DFT results

MgZnSn2As4 in Aem2 by r²SCAN0 (remark: doubtful: it includes the strain energy of another functional's geometry) => energy relative to the I-4 order 28.45 meV/atom
tetragonal Ba2 Hf1 O4 in I4/mmm, #139, +1% biaxial strain in the (110) plane, other dimensions held by MACE-MPA-0 (machine-learned potential) => energy relative to the unstrained cell 2.782 meV/atom, mean in-plane stress, positive in tension 2.527 GPa
TlSe-type InGaTe2 in I4/mcm, -3% biaxial strain in the (100) plane, other dimensions held by r2SCAN => energy relative to the unstrained cell 12.68 meV/atom, mean in-plane stress, positive in tension -2.305 GPa
tetragonal Fe2 Ga1 Si1 in P4/mmm, #123 by MS-B86bl => volume 11.0 Å³ per atom
rhombohedral Bi2 Ca1 Hg2 Na2 in R-3m, #166, -1% biaxial strain in the (0001) plane by TM => density of states within about 0.2 eV of the Fermi level 0.376 states/eV per atom
trigonal In1 N2 Sc1 in P3m1, #156 by SevenNet-0 (machine-learned potential) => transverse speed of sound in a polycrystal 3.274 km/s, elastic Debye temperature 450.4 K
B2 RuAl, +1.6% biaxial strain in the (110) plane by TASK => density of states within about 0.2 eV of the Fermi level 0.726 states/eV per atom, mean Fermi velocity 6.072 10⁵ m/s
tetragonal In3 Mn1 Ru2 in P4/mmm, #123 by r2SCAN => bulk modulus 133 GPa